Computed values

When the (100) surface of tetragonal Zn4Pt2La (P4_2/mnm, no. 136) (11.3 Å film) is calculated with GGA-PBEsol, the vacuum work function is 4.21 eV.

When monoclinic HgCaO2 (C2/m, no. 12) is calculated with revPBE0, the calculated electronic band gap is 4.73 eV.